DFT results

According to harmonic transition-state theory on r2SCAN+rVV10//rev-vdW-DF2, the reaction cyclo[CCCH2CHCHCHCHCH]* → cyclo[CCCH2CCHCHCHCH]* + H* on Al/Ir-terminated IrAl(110) (remark: the same calculation in rev-vdW-DF2 missed its lab check on barriers) has a log10 of the forward rate constant in s⁻¹ (200 °C) of 1.4, a log10 of the forward rate constant in s⁻¹ (300 °C) of 3.4, a log10 of the forward rate constant in s⁻¹ (400 °C) of 4.9 and a log10 of the backward rate constant in s⁻¹ (300 °C, per site at unit coverages) of 7.4.
At the detailed balance with unit sticking on rev-vdW-DF2 level, Mo(111) with adsorbed Al(CH$_{3}$)$_{2}$I (remark: this method missed its lab check on binding energies; some starts fell apart, so it may be short-lived) shows a log10 of the desorption rate constant in s⁻¹ (200 °C) of -18.3, a log10 of the desorption rate constant in s⁻¹ (300 °C) of -11.9 and a log10 of the desorption rate constant in s⁻¹ (400 °C) of -7.4.
According to transition-state theory on optB88-vdW//r2SCAN+rVV10, the reaction HfCp(OMe)3 → C8H13HfO3* + H* (by C-H scission; HfCp(OMe)3 = (cyclopentadienyl)trimethoxohafnium) at a full inhibitor layer of acetylacetone (enol) (bound by Hacac → C5H7O2* + ½ H2; 2.5 per nm²), less one molecule per cell, on Ru(0001) (clean surface) (1.57 nm² cell, gas at 10 Pa) (remark: not checked against measurements; an unconfirmed saddle; other bonds change too; with estimated vibrations) has a Arrhenius activation energy of the reaction from the adsorbed state (250 °C) of 0.79 eV, a log10 of the rate constant of the reaction from the adsorbed state in s⁻¹ (250 °C) of 5.5, a log10 of the reverse rate constant in s⁻¹ (250 °C) of 10.2 and a log10 of the reaction probability per collision (250 °C) of -6.0.
At the r2SCAN+rVV10 on rescaled rev-vdW-DF2 geometries level, Zn substituting for one Ti atom at a depth of 4.7 Å in Si-terminated C54 TiSi$_{2}$(111) (axes a < b < c) (remark: the same calculation in rev-vdW-DF2 missed its lab check on pure metals; the clean surface is partly reconstructed) shows a substitution energy (Zn taken from solid Zn, Ti returned to solid Ti) of 3.62 eV.